Computed values

## GeO2/Ge(110) heterostructure, interface 1
HISS results
remark: one small model of the interface; the same calculation in HSE06 missed its lab check
valence band discontinuity, Ev(Ge) − Ev(amorphous GeO2): 3.65 eV
height of the amorphous GeO2 conduction band edge above that of Ge: 1.70 eV

## stack of Al-doped HfO2/SiO2 on Si(001), interface 4, the lower (001) face of Si against SiO2
TASK results
remark: one small model of the interface; the same calculation in HSE06 missed its lab check
valence band discontinuity, Ev(Si) − Ev(amorphous SiO2): 3.60 eV
height of the amorphous SiO2 conduction band edge above that of Si: 3.89 eV

## ML SnSe2/ML Ga2Se3 vdW heterostructure (Ga2Se3 in the polar α-In2Se3 phase), 1×1 on 1×1 cells, the polar layer strained to fit, the polar layer's dipole away from SnSe2, which lies on its sixfold side
rev-vdW-DF2 results
remark: not checked against measurements
energy of the SnSe2 valence-band top with respect to the polar layer's valence-band top: 0.163 eV
valence-band maximum (VBM) energy of SnSe2 aligned to the vacuum beneath the polar layer: -5.052 eV
CBM of SnSe2 relative to the CBM of the polar layer: -0.023 eV
conduction-band minimum (CBM) energy of SnSe2, with the vacuum level below the polar layer set to zero: -4.338 eV

## a stack of ZrO2/SiO2 on Si(001), interface 3, the second interface of SiO2 with ZrO2
TASK results
remark: one small model of the interface; the same calculation in HSE06 missed its lab check
valence band maximum of amorphous SiO2 relative to that of amorphous ZrO2: -0.55 eV
conduction band offset, EC(a-ZrO2) − EC(a-SiO2): -3.27 eV